We ran DFT-HSE06 on Al-site Mg adjacent to a H interstitial in w-AlN (lowest-energy configuration for each charge state) (remark: not checked against measurements) and found that its transition level above the valence band top at a hydrostatic volume change of -1.5% (+1/0) is 0.109 eV, its transition level above the valence band top at a hydrostatic volume change of +1.5% (+1/0) is 0.135 eV, its transition level above the valence band top at -2% biaxial strain in the (001) plane (+1/0) is 0.166 eV, its transition level above the valence band top at +2% biaxial strain in the (001) plane (+1/0) is 0.063 eV, its transition level above the valence band top at -1% strain under uniaxial stress along [100] in the most favourable orientation (+1/0) is 0.136 eV and its transition level above the valence band top at +1% strain under uniaxial stress along [100] in the most favourable orientation (+1/0) is 0.112 eV.